arsenopyrite-type IrN2 by HSE06 → average volume per atom 9 Å^3/atom
tetragonal Hf8Si (100) (I4/mmm, no. 139), 9.3 Å film by HSE06 → calculated electronic band gap 0.0 eV
ThNI (P4/nmm) by HSE06+D3(BJ) → calculated direct gap E_g,dir 3.741 eV
trigonal AlCu2 (10-10) (P-3m1, no. 164), 7.1 Å film by r2SCAN+D3(BJ)-ATM (remark: doubtful: the cells may differ in a second way, such as a distortion that only some of them made, so their differences needn't come from the stated change) → N(E) within ~0.2 eV of E_F 0.273 states/eV per atom